Computed values

## intermetallic Fe2CoNi in No. 123, -0.75% biaxial strain in the (001) plane
MEAM (force field) results
energy relative to the unstrained cell: 0.402 meV/atom
mean in-plane stress, positive in tension: -0.722 GPa

## Nb3 S7 Se1 W1 in No. 156, +0.5% biaxial strain in the (0001) plane
PBE+D3(BJ) results
energy relative to the unstrained cell: 0.526 meV/atom
mean in-plane stress, positive in tension: 1.171 GPa